First-principles data

- LuLi2Ag3 in P-3m1: GGA-PBEsol polycrystalline transverse sound velocity 1.564 km/s, θD from elastic constants 200.8 K
- Y2SiGeO7 in P43: r²SCAN polycrystalline transverse sound velocity 3.703 km/s, θD from elastic constants 529.9 K
- Pt3NiRh3 in Cmcm: PET-OMat-S (machine-learned potential) polycrystalline transverse sound velocity 2.498 km/s, θD from elastic constants 342.8 K
- K4Mg4As2BiSb in I4mm: PET-OMat-S (machine-learned potential) polycrystalline transverse sound velocity 2.121 km/s, θD from elastic constants 223.6 K
- Ta3Nb3Co4Cu2 in I4/mmm: MACE-MPA-0 (machine-learned potential) polycrystalline transverse sound velocity 2.112 km/s, θD from elastic constants 290.8 K
- InAl7Pd2Ce in Cm: PET-OMat-S (machine-learned potential) polycrystalline transverse sound velocity 2.772 km/s, θD from elastic constants 347.8 K
- Cu2V6Ti3Ta in R3m: PET-OMAD-S (machine-learned potential) polycrystalline transverse sound velocity 2.796 km/s, θD from elastic constants 387.2 K
- Tl5F3Br2 in C2/m: GGA-PBEsol polycrystalline transverse sound velocity 0.774 km/s, θD from elastic constants 85.52 K